Calculated properties

Task: estimate the r2SCAN result for ScGe2SbTe5 in P3m1.
Answer: computed widest gap in the density of states around EF 0.362 eV and computed energy gap between occupied and unoccupied states 0.362 eV

Q: What does PBEsol give for a (11-20)-oriented surface of lanthanum yttrium oxide (LaY3O6) in P3m1 (film 3.7 angstroms in thickness)?
A: The CBM depth below vacuum is 1.62 eV.

Q: What does PBE give for the ordered Hf0.5Ti0.5Si (010) surface in Pmn21 (film 13.3 angstroms in thickness) (remark: doubtful: it includes the strain energy of another functional's geometry)?
A: The γ_surf is 2.60 J m-2.

Q: What does PBEsol give for the Ag_Pt defect (next to 2 Ge, 4 Pt and 4 Si) in ordered PtGe0.25Si0.75 in P21/m (doped with 6.25% silver)?
A: The density of electronic states g(E) within roughly 0.4 eV on either side of the Fermi level is 0.277 states/eV per atom.

Task: estimate the SCAN result for the ordered Ga0.4Al0.6As (11-20) surface in Cm (film 8.0 angstroms in thickness).
Answer: CBM depth below vacuum 4.09 eV

Task: estimate the LDA result for Ru4Co2CuNiAl4 in C2/m (remark: doubtful).
Answer: mixing energy relative to Ru2CoCuAl2 and Ru2CoNiAl2 in the Cmmm structure 0.747 meV atom⁻¹

Q: What does PBE give for ordered Ga0.5Al0.5P0.75As0.25 in Cm?
A: The average high-frequency dielectric constant is 9.867 and the n∞ (orientational average) is 3.141.

Task: estimate the r2SCAN result for the intermetallic KHg2 (110) surface in Imma (film 8.6 angstroms in thickness).
Answer: work function Φ 2.72 eV

Q: What does SevenNet-l3i5 (machine-learned potential) give for MgGe3O4 in P21/m?
A: The ΔHf is -1.41 eV/atom.

Task: estimate the PBEsol result for CoAg2Sn2 in P-6m2.
Answer: ΔHf -0.03 eV/atom

Task: estimate the optB88-vdW result for a neutral Ni vacancy in Ni2SbPS6 in P31m (30-atom cell) (remark: doubtful: the moment doesn't fit the electron count, so bands are partly filled on this k-mesh).
Answer: computed energy gap between occupied and unoccupied states 0.000 eV

Q: What does PBEsol give for SnGeSi in P3m1?
A: The density of electronic states g(E) within roughly 0.2 eV on either side of the Fermi level is 0.054 states/eV per atom.